r2SCAN+rVV10 gives the etch step (*Si)2SnF2 + HF(g) → (*Si)SnF3 + *SiH (HF breaking the Sn-Si back bond; once the site has reacted with 1 F2; Sn in place of the reacting Si atom) on F-Si(100) surface (2×1, 1 F on each dimer atom) (simulation box with 1.18 nm² in-plane area) (remark: not checked against measurements) an E_ads of the reactant (negative if bound) of -0.47 eV and a product energy relative to the separated reactants of -0.19 eV.
rev-vdW-DF2//r2SCAN+rVV10 predicts that the ligand transfer O* + SOCl2 → O-SOCl* + Cl*, which hands Cl to a top Si atom (originally bonded to 4 O) on amorphous SiO2 (1.4 free OH per nm²) (periodic surface cell, 1.45 nm² in area) (remark: not checked against measurements; one patch of a glass that a learned potential made; the site is in a strained three-membered ring; the surface is metastable, as it has a lower form) has a reactant adsorption energy before reaction (negative means binding) of -0.65 eV and a reaction energy relative to the separated reactants of -1.02 eV.